Relaxed structures from a DFT study of a vacancy of S in MoS2 (P63/mmc)

They can include metastable forms and reference structures, such as a clean host or a free molecule. Learned potentials proposed many of the starting structures, and made any amorphous part.

A periodic cell (Mo40S79, charge -1, net moment 1 μB), relaxed in HSE06:
119
Lattice="12.676 0 0 1.5845 -2.7444 -12.324 1.5845 13.7222 0" pbc="T T T"
S 3.153 -1.832 -10.816
S 6.32 -1.814 -10.783
S 9.496 -1.824 -10.759
S 12.661 -1.828 -10.794
S 4.754 0.895 -10.782
S 11.085 0.917 -10.755
S 14.246 0.939 -10.809
S 3.169 3.668 -10.766
S 6.335 3.65 -10.754
S 9.502 3.656 -10.751
S 12.672 3.666 -10.759
S 4.754 6.407 -10.762
S 7.922 6.396 -10.759
S 11.091 6.403 -10.758
S 14.261 6.41 -10.764
S 3.162 9.149 -10.797
S 6.349 9.131 -10.812
S 9.51 9.147 -10.767
S 12.676 9.153 -10.763
S 7.914 0.911 -10.749
Mo 1.602 -0.879 -9.315
Mo 4.698 -0.944 -9.276
Mo 4.793 10.07 -9.316
Mo 7.903 -0.917 -9.223
Mo 11.093 -0.914 -9.232
Mo 3.164 1.817 -9.248
Mo 6.323 1.814 -9.222
Mo 9.501 1.827 -9.216
Mo 12.681 1.831 -9.231
Mo 4.752 4.577 -9.226
Mo 7.916 4.571 -9.218
Mo 11.091 4.575 -9.219
Mo 14.26 4.581 -9.227
Mo 3.173 7.333 -9.238
Mo 6.339 7.329 -9.234
Mo 9.504 7.319 -9.227
Mo 12.677 7.324 -9.227
Mo 7.907 10.07 -9.25
Mo 11.09 10.067 -9.229
Mo 14.273 10.075 -9.242
S 1.619 0.875 -7.71
S 4.699 0.851 -7.71
S 7.908 0.906 -7.683
S 11.099 0.909 -7.692
S 3.168 3.649 -7.702
S 6.324 3.65 -7.686
S 9.504 3.659 -7.683
S 12.683 3.657 -7.689
S 4.752 6.418 -7.698
S 7.915 6.414 -7.69
S 11.091 6.411 -7.689
S 14.269 6.42 -7.694
S 3.221 9.213 -7.73
S 6.318 9.205 -7.711
S 9.493 9.159 -7.704
S 12.688 9.162 -7.7
S 7.84 11.881 -7.711
S 11.087 11.892 -7.69
S 14.333 11.911 -7.728
S 1.588 -0.918 -4.62
S 4.749 -0.918 -4.618
S 7.92 -0.916 -4.619
S 11.092 -0.916 -4.621
S 3.168 1.827 -4.619
S 6.336 1.827 -4.619
S 9.506 1.829 -4.619
S 12.676 1.828 -4.619
S 1.584 4.573 -4.619
S 4.753 4.573 -4.619
S 7.921 4.573 -4.617
S 11.091 4.573 -4.618
S 3.169 7.318 -4.62
S 6.337 7.318 -4.618
S 9.506 7.317 -4.618
S 12.676 7.317 -4.619
S 4.754 10.066 -4.619
S 7.921 10.062 -4.619
S 11.091 10.062 -4.62
S 14.262 10.063 -4.622
Mo 1.584 0.913 -3.083
Mo 4.752 0.913 -3.082
Mo 7.921 0.914 -3.082
Mo 11.091 0.914 -3.083
Mo 3.168 3.657 -3.082
Mo 6.337 3.658 -3.082
Mo 9.506 3.658 -3.082
Mo 12.675 3.658 -3.082
Mo 1.584 6.403 -3.083
Mo 4.753 6.403 -3.082
Mo 7.921 6.403 -3.081
Mo 11.091 6.403 -3.081
Mo 3.169 9.148 -3.084
Mo 6.337 9.148 -3.082
Mo 9.506 9.148 -3.082
Mo 12.676 9.148 -3.084
Mo 4.753 11.891 -3.078
Mo 7.921 11.891 -3.082
Mo 11.091 11.892 -3.084
Mo 14.261 11.892 -3.084
S 3.168 1.828 -1.546
S 6.337 1.828 -1.545
S 9.506 1.828 -1.545
S 12.675 1.828 -1.546
S 1.584 4.574 -1.546
S 4.752 4.573 -1.545
S 7.921 4.573 -1.544
S 11.09 4.573 -1.545
S 3.168 7.319 -1.546
S 6.337 7.318 -1.544
S 9.506 7.318 -1.544
S 12.676 7.319 -1.546
S 1.584 10.062 -1.547
S 4.753 10.06 -1.544
S 7.922 10.062 -1.545
S 11.092 10.063 -1.546
S 3.167 12.807 -1.544
S 6.339 12.807 -1.544
S 9.507 12.806 -1.546
S 12.675 12.806 -1.548

A periodic cell (Mo40S79), relaxed in HSE06:
119
Lattice="12.676 0 0 1.5845 -2.7444 -12.324 1.5845 13.7222 0" pbc="T T T"
S 9.549 -1.891 -10.772
S 12.633 -1.892 -10.773
S 3.162 -1.832 -10.804
S 6.345 -1.83 -10.803
S 4.753 0.923 -10.803
S 7.932 0.911 -10.797
S 11.091 0.893 -10.782
S 14.251 0.909 -10.8
S 3.161 3.679 -10.795
S 6.34 3.674 -10.79
S 9.514 3.675 -10.79
S 12.673 3.669 -10.795
S 4.735 6.426 -10.774
S 7.941 6.426 -10.774
S 11.125 6.478 -10.766
S 14.225 6.479 -10.767
S 3.095 9.148 -10.77
S 9.58 9.148 -10.769
S 6.338 9.15 -10.794
Mo 1.576 -0.926 -9.264
Mo 4.752 -0.912 -9.271
Mo 7.93 -0.924 -9.262
Mo 3.163 1.835 -9.267
Mo 6.341 1.833 -9.265
Mo 9.51 1.832 -9.259
Mo 12.675 1.829 -9.261
Mo 4.748 4.584 -9.254
Mo 7.928 4.585 -9.253
Mo 11.101 4.593 -9.255
Mo 14.249 4.593 -9.257
Mo 6.338 7.332 -9.25
Mo 4.742 10.069 -9.261
Mo 7.934 10.07 -9.261
Mo 11.091 -0.944 -9.235
Mo 3.141 7.341 -9.23
Mo 9.534 7.342 -9.229
Mo 12.675 7.378 -9.203
Mo 11.135 10.042 -9.205
Mo 14.215 10.041 -9.206
S 1.584 0.911 -7.73
S 4.75 0.919 -7.734
S 7.923 0.913 -7.729
S 11.092 0.914 -7.72
S 3.159 3.665 -7.727
S 6.338 3.662 -7.724
S 9.515 3.666 -7.722
S 12.676 3.664 -7.726
S 4.749 6.414 -7.714
S 7.926 6.415 -7.713
S 11.119 6.414 -7.693
S 14.232 6.414 -7.694
S 3.154 9.179 -7.696
S 6.337 9.165 -7.725
S 9.52 9.179 -7.696
S 12.676 9.156 -7.664
S 4.753 11.898 -7.733
S 7.921 11.899 -7.733
S 11.08 11.873 -7.697
S 14.272 11.872 -7.698
S 1.586 -0.913 -4.616
S 4.754 -0.913 -4.617
S 7.922 -0.913 -4.62
S 11.094 -0.912 -4.619
S 3.17 1.831 -4.617
S 6.338 1.831 -4.618
S 9.508 1.832 -4.618
S 12.677 1.832 -4.617
S 1.585 4.577 -4.616
S 4.754 4.576 -4.617
S 7.923 4.577 -4.617
S 11.092 4.576 -4.616
S 3.17 7.321 -4.615
S 6.339 7.321 -4.616
S 9.508 7.32 -4.615
S 12.676 7.321 -4.614
S 4.754 10.065 -4.615
S 7.923 10.065 -4.616
S 11.092 10.063 -4.617
S 14.262 10.064 -4.614
Mo 1.585 0.917 -3.08
Mo 4.754 0.917 -3.081
Mo 7.924 0.916 -3.082
Mo 11.092 0.916 -3.082
Mo 3.17 3.661 -3.081
Mo 6.339 3.661 -3.081
Mo 9.507 3.661 -3.08
Mo 12.676 3.661 -3.08
Mo 1.585 6.407 -3.078
Mo 4.755 6.406 -3.08
Mo 7.923 6.406 -3.079
Mo 11.092 6.406 -3.078
Mo 3.17 9.151 -3.078
Mo 6.339 9.151 -3.078
Mo 9.508 9.152 -3.079
Mo 12.676 9.152 -3.079
Mo 4.754 11.895 -3.078
Mo 7.924 11.895 -3.081
Mo 11.092 11.895 -3.086
Mo 14.26 11.895 -3.08
S 3.17 1.832 -1.545
S 6.34 1.831 -1.545
S 9.507 1.83 -1.545
S 12.675 1.831 -1.545
S 1.585 4.576 -1.544
S 4.755 4.576 -1.545
S 7.923 4.576 -1.544
S 11.091 4.575 -1.543
S 3.17 7.321 -1.543
S 6.339 7.321 -1.543
S 9.507 7.323 -1.542
S 12.676 7.322 -1.542
S 1.584 10.067 -1.542
S 4.754 10.066 -1.542
S 7.925 10.067 -1.543
S 11.092 10.071 -1.544
S 3.168 12.81 -1.543
S 6.341 12.81 -1.544
S 9.512 12.808 -1.546
S 12.673 12.808 -1.546

A periodic cell (Mo40S79), relaxed in HSE06:
119
Lattice="12.676 0 0 1.5845 -2.7444 -12.324 1.5845 13.7222 0" pbc="T T T"
S 3.168 -1.825 -10.821
S 6.323 -1.802 -10.789
S 9.506 -1.815 -10.761
S 12.689 -1.801 -10.789
S 4.764 0.892 -10.788
S 7.921 0.917 -10.752
S 11.09 0.918 -10.753
S 14.248 0.892 -10.788
S 3.169 3.656 -10.765
S 6.336 3.653 -10.755
S 9.503 3.661 -10.752
S 12.676 3.655 -10.757
S 4.753 6.405 -10.759
S 7.912 6.407 -10.759
S 11.09 6.404 -10.762
S 14.267 6.408 -10.763
S 3.196 9.156 -10.792
S 6.309 9.155 -10.791
S 9.502 9.155 -10.771
S 12.678 9.157 -10.772
Mo 1.628 -0.939 -9.28
Mo 4.708 -0.939 -9.28
Mo 3.168 1.798 -9.251
Mo 4.752 10.12 -9.282
Mo 7.894 10.083 -9.255
Mo 14.286 10.083 -9.256
Mo 7.91 -0.911 -9.224
Mo 11.102 -0.911 -9.225
Mo 6.329 1.816 -9.222
Mo 9.505 1.83 -9.215
Mo 12.683 1.818 -9.223
Mo 4.751 4.572 -9.225
Mo 7.915 4.577 -9.218
Mo 11.093 4.575 -9.221
Mo 14.263 4.574 -9.227
Mo 3.177 7.335 -9.231
Mo 6.326 7.335 -9.228
Mo 9.5 7.326 -9.231
Mo 12.681 7.327 -9.233
Mo 11.09 10.074 -9.235
S 1.625 0.852 -7.714
S 4.71 0.851 -7.713
S 7.914 0.911 -7.682
S 11.098 0.912 -7.683
S 3.167 3.635 -7.703
S 6.327 3.651 -7.686
S 9.505 3.666 -7.683
S 12.685 3.654 -7.689
S 4.75 6.412 -7.691
S 7.913 6.422 -7.691
S 11.092 6.417 -7.695
S 14.267 6.417 -7.696
S 3.201 9.22 -7.719
S 6.302 9.221 -7.718
S 9.487 9.168 -7.711
S 12.694 9.168 -7.712
S 7.847 11.89 -7.715
S 11.091 11.893 -7.691
S 14.333 11.89 -7.716
S 1.589 -0.919 -4.619
S 4.75 -0.919 -4.618
S 7.921 -0.917 -4.62
S 11.093 -0.917 -4.621
S 3.17 1.827 -4.62
S 6.337 1.828 -4.62
S 9.507 1.829 -4.62
S 12.678 1.828 -4.621
S 1.585 4.574 -4.62
S 4.754 4.573 -4.62
S 7.922 4.574 -4.618
S 11.091 4.574 -4.619
S 3.17 7.319 -4.619
S 6.338 7.319 -4.618
S 9.507 7.318 -4.618
S 12.676 7.318 -4.619
S 4.754 10.066 -4.617
S 7.921 10.062 -4.618
S 11.091 10.061 -4.62
S 14.262 10.062 -4.62
Mo 1.585 0.913 -3.084
Mo 4.753 0.913 -3.083
Mo 7.922 0.914 -3.084
Mo 11.092 0.914 -3.085
Mo 3.169 3.658 -3.084
Mo 6.338 3.658 -3.083
Mo 9.507 3.659 -3.083
Mo 12.676 3.659 -3.084
Mo 1.585 6.404 -3.083
Mo 4.753 6.403 -3.083
Mo 7.922 6.404 -3.082
Mo 11.092 6.404 -3.082
Mo 3.17 9.148 -3.082
Mo 6.337 9.148 -3.081
Mo 9.507 9.148 -3.082
Mo 12.676 9.148 -3.083
Mo 4.754 11.891 -3.078
Mo 7.922 11.891 -3.082
Mo 11.091 11.891 -3.085
Mo 14.262 11.892 -3.084
S 3.169 1.829 -1.548
S 6.339 1.829 -1.547
S 9.507 1.829 -1.548
S 12.676 1.829 -1.549
S 1.585 4.574 -1.548
S 4.753 4.573 -1.547
S 7.922 4.573 -1.546
S 11.092 4.573 -1.547
S 3.169 7.318 -1.546
S 6.337 7.318 -1.545
S 9.507 7.318 -1.545
S 12.677 7.318 -1.546
S 1.584 10.062 -1.547
S 4.753 10.061 -1.543
S 7.923 10.062 -1.545
S 11.092 10.063 -1.547
S 3.168 12.807 -1.546
S 6.339 12.807 -1.544
S 9.508 12.807 -1.547
S 12.675 12.807 -1.549
